First-principles data

Task: estimate the hybrid DFT (HSE06) result for oxygen-vacancy–nitrogen complex near the interface of an amorphous SiO2 film on amorphous InGaZnO4 (2.2 Å into the amorphous InGaZnO4 from interface 1) (remark: one site in one model; a lower structure may be missing; the passivant doesn't stay bonded at the defect; includes a wider rearrangement of the stack; an unsure charge correction; not checked against measurements).
Answer: binding energy (positive if bound) relative to a free N atom (Fermi level at the VBM of amorphous InGaZnO4) 7.65 eV and binding energy (positive if bound) relative to a free N atom (Fermi level at mid-gap of amorphous InGaZnO4) 3.72 eV

Q: What does DFT-PBEsol give for Ga(i) diffusion in wurtzite BeO (P63mc, no. 186) (path: the lowest for long-range travel within one plane, charge +3) (remark: not checked against measurements)?
A: The migration barrier is 2.09 eV, the migration volume (positive if pressure raises the barrier) is 2.4 Å³, the slope of the migration barrier with tensile biaxial strain in the (001) plane is -16 meV/%, the slope of the migration barrier with tensile strain under uniaxial stress along [100] (minimum over orientations) is -14 meV/% and the slope of the migration barrier with tensile strain under uniaxial stress along [100] (maximum over orientations) is 10 meV/%.

Task: estimate the ωB97M-V//r2SCAN+rVV10 result for the reaction N-H* + N-AlCl2* → (N)2AlCl* + HCl (later ligand exchange; following N-H* + AlCl3 → N-AlCl2* + HCl; the grafted Al is bonded to one N and two NH2 of the surface) on AlN(10-10), with one NH2 on each top Al and one H on each top N (0.93 nm² cell) (remark: r2SCAN+rVV10 missed its lab check on barriers; may be largely strain; other bonds change too; the path ends above the lowest product, and the step's own rise may be far lower; the saddle may be that of another motion).
Answer: overall barrier (largest rise from any state to a later one, desorption included) 3.19 eV

Task: estimate the DD-r2SCAN result for a gold-for-silicon substitution (AuSi) in 3C-SiC (in its lowest form at each charge) (remark: the spin is unsure; not checked against measurements).
Answer: lowest principal value of the elastic dipole (positive if it expands the crystal) (charge -1, Fermi level at the valence band top) 11.1 eV, middle principal value of the elastic dipole (positive if it expands the crystal) (charge -1, Fermi level at the valence band top) 11.1 eV and highest principal value of the elastic dipole (positive if it expands the crystal) (charge -1, Fermi level at the valence band top) 19.2 eV

Q: What does DFT (r2SCAN) give for wurtzite Al0.75Sc0.25N with Si on 6.25% of the cation sites and compensating vacancies on 2.08% of the cation sites ((0001) film at -3% biaxial strain, one quasi-random Al32Sc12Si3N48 cell, uniform polarization reversal through the layered hexagonal structure) (remark: not checked against measurements)?
A: The switching barrier is 496.5 meV per formula unit, the energy of the reversed state relative to the start, with the dopants left in place is -1.8 meV per formula unit and the spontaneous polarization (half the charge switched along c) is 132.6 μC/cm².

Task: estimate the PBE0-D3(BJ)/SMD//B3LYP-D4 result for F⁻ attack on Si(SiH3)3–H (molecular model of silicon) in water with rupture of the Si–H bond (6 further explicit waters, etchant at 1 mol/L, associative path) (remark: this method missed its lab check).
Answer: Gibbs energy barrier at 25 °C (largest rise from the reactants or any minimum reached first) 112.2 kJ/mol and log10 of the Eyring rate per bond in s⁻¹ (25 °C, 1 mol/L of etchant) -6.9

Task: estimate the DFT (r2SCAN) result for interstitial-type O defect near the interface of an orthorhombic Hf0.5Zr0.5O2(100) layer on non-crystalline SiO2 (1.6 Å into the orthorhombic Hf0.5Zr0.5O2 from interface 2, bonded to 2 Hf + 1 O + 1 Zr at charge +2, bonded to 1 Hf + 2 Zr at charge -2) (remark: one site in one model; a metastable level in HSE06; includes a wider rearrangement of the stack; the defect moves or rebonds away from this site; the same calculation in HSE06 missed its lab check).
Answer: transition level above valence band of orthorhombic Hf0.5Zr0.5O2 (0/-1) 1.83 eV and transition level above valence band of orthorhombic Hf0.5Zr0.5O2 (-1/-2) 0.84 eV

Task: estimate the binary-encounter-Bethe (BEB) theory on G0W0 levels//ωB97X-D3(BJ) result for gaseous ScCl2 (name: scandium dichloride) (remark: not checked against measurements).
Answer: peak total electron-impact ionization cross section 11.3 Å² and electron energy at the peak of the ionization cross section 66 eV

Task: estimate the r2SCAN+rVV10 result for a neutral N atom on Ge's site in clean Ge(001)-(2×1) (1.28 nm² cell) (remark: this method missed its lab check; includes a rearrangement of the surface).
Answer: segregation energy from the ninth atomic layer to the third atomic layer (between the dimer rows) (negative if favourable) 0.12 eV

Task: estimate the HSE06-D3(BJ)//r2SCAN+rVV10 with a ωB97M-V cluster correction result for the reaction N-H* + ScCp3 → N-Sc(C5H5)2* + CpH (first ligand exchange) on β-Si3N4(0001) (NH2: 6.0/nm², NH: 6.0/nm²) (1.50 nm² cell) (remark: not checked against measurements; a ligand has slipped in that state).
Answer: adsorption energy before reaction (negative if bound) -1.08 eV

Task: estimate the ωB97M-V/SMD//B3LYP-D4 with no outer waters result for aqueous [Co(C5H7O2)2(H2O)2] (octahedral, quartet, ligand bound by 4 carbonyl O; ligand, in any protonation state: acetylacetonate).
Answer: intrinsic atomic orbital charge on Co 1.39 e, mean intrinsic atomic orbital charge per acetylacetonate ligand -0.76 e, mean intrinsic atomic orbital charge per water ligand 0.07 e, intrinsic atomic orbital charge on the most positive H 0.427 e and spin population on Co 2.77

Q: What does HSE06 on r2SCAN geometries give for a Zn atom (bonded to 4 O at 1.94 to 2.21 Å) in amorphous In-Zn oxide (In:Zn = 1:5) (defect-free, quenched sample 4) (remark: such values missed their lab check; a learned potential made the glass; the sign means little, as η is near 1)?
A: The quadrupole coupling C_Q of ⁶⁷Zn is 14.2 MHz.

Task: estimate the r2SCAN+rVV10 result for a Pca2_1 Hf0.5Zr0.5O2(111) ferroelectric capacitor with Pt(111) electrodes under short-circuit boundary conditions (6 cation planes thick, ordered alloy, fcc Pt strained to fit the film, abrupt single-domain model, polarization counted from cubic fluorite, with La in place of all the outermost cations and 1/2 O removed for each outermost cation at its top interface, polarized toward the top interface, at the interface that the polarization points away from) (remark: not checked against measurements; an electrode reconstructed).
Answer: areal density of contacts from the film's O to the electrode's Pt 6.6 per nm², shortest length of contacts from the film's O to the electrode's Pt 2.01 Å, mean length of contacts from the film's O to the electrode's Pt 2.09 Å, areal density of contacts from the film's Hf to the electrode's Pt 15.5 per nm², shortest length of contacts from the film's Hf to the electrode's Pt 3.04 Å and mean length of contacts from the film's Hf to the electrode's Pt 3.49 Å

Q: What does HSE06 on r2SCAN geometries give for Cd substituting for Ga at the Ga core of a 30° Shockley partial in GaSb (F-43m, no. 216) (Burgers vector 1/6⟨112⟩, line along ⟨110⟩, glide plane (111), core structure: glide set, with its core atoms paired along the line, one defect per 17.3 Å of line) (remark: not checked against measurements; an electronic state is unsure)?
A: The most stable charge state (at the core, Fermi level at mid-gap) is -1 e and the most stable charge state (in the bulk, Fermi level at mid-gap) is -1 e.

Task: estimate the r2SCAN-D4/SMD//B3LYP-D4 result for the OH⁻-mediated scission of the Si–O bond of the SiO2 cluster model Si(OSiH3)(OH)2-OH in water (3 further explicit waters, etchant at 1 mol/L, associative path) (remark: this method missed its lab check).
Answer: Gibbs energy barrier at 25 °C (largest rise from the reactants or any minimum reached first) 56.4 kJ/mol and log10 of the Eyring rate per bond in s⁻¹ (25 °C, 1 mol/L of etchant) 2.9

Task: estimate the r2SCAN+rVV10 result for a gain peak (mostly the antisymmetric C-H stretch of CH3 bonded to Al) in the infrared difference spectrum (after less before, reacting groups only, field normal to the surface, 20 cm-1 line width) of the step Hf-O-H* + AlMe3 → Hf-O-AlMe2* + CH4 (earlier: HfCl4 binds at O-H and loses Cl as HCl, then H2O replaces the grafted group's Cl with OH, releasing HCl (three times)) on α-cristobalite SiO2(101) with a single-silanol density of 4.9 nm⁻² (1.6 nm² cell) (remark: such values missed their lab check in r2SCAN+rVV10; the product may have lower forms).
Answer: harmonic wavenumber 3075 cm-1